Calculated properties

Eu-Ir-Pt compound EuIrPt [Imma] by DFT (r2SCAN) => magnetic moment 2.2 μB per atom
HfTa2Nb2, (0001) film, about 10 Å thick (on the ordered crystal's own axes), with Ti for the outermost Ta by rev-vdW-DF2 => magnetic moment 0.1 μB per atom
Cu₄MnSe₄ (copper manganese selenide) [I4̄2m] by BLYP => magnetic moment 0.3 μB per atom
MgVI4 [P2/m], sheet, 2 layers by rVV10 => magnetic moment 0.5 μB per atom
PtSe₃TeV [Pm], 2D sheet, 1 ML by HSE06+D3(BJ) => magnetic moment 0.2 μB per atom
Fe₃B₂ (iron boride) [P4/mbm], (1 0 1) slab, d_slab = 6.3 Å by hybrid DFT (HSE06) => magnetic moment 1.5 μB per atom
Ni-Sn compound Ni₂Sn₃, (0001) slab, ca. 11 Å thick, outermost nickel exchanged for cobalt by HSE12 => magnetic moment 0.2 μB per atom
Ru-Ni-Cu compound Ru₂Ni₃Cu₂ [R3̄m], (112̄0) slab, d_slab = 5.2 Å by DFT-PBEsol => magnetic moment 0.3 μB per atom
CoCrAs₂ (cobalt chromium arsenide) [Pmn2₁] by hybrid DFT (HSE06) => magnetic moment 0.8 μB per atom
BaScIrO₆ (barium scandium iridium oxide) [P312], (112̄0) slab, d_slab = 5.3 Å by r2SCAN+rVV10 => magnetic moment 0.0 μB per atom
La-Ru-Co compound LaRuCo₂ [R3m], (112̄0) slab, d_slab = 6.2 Å by r2SCAN+rVV10 => magnetic moment 1.1 μB per atom
TlCrOsO₆ (thallium chromium osmium oxide) [P312] by hybrid DFT (HSE06) => magnetic moment 0.3 μB per atom
Co-Pt-Ni compound Co₂PtNi₃ [Amm2], (0 1 0) slab, d_slab = 5.1 Å by DFT-PBEsol => magnetic moment 1.1 μB per atom
RbCoBiCl6 [P312], (11-20) surface, 13.4 Å film by r2SCAN+rVV10 => magnetic moment 0.3 μB per atom
ErTiGe [P4/nmm], (001) surface, 7.6 Å film by r2SCAN+SOC => magnetic moment 1.1 μB per atom
Co-Ag-Al compound CoAgAl [I4mm], (1 0 0) slab, d_slab = 8.7 Å by DFT-PBEsol => magnetic moment 0.3 μB per atom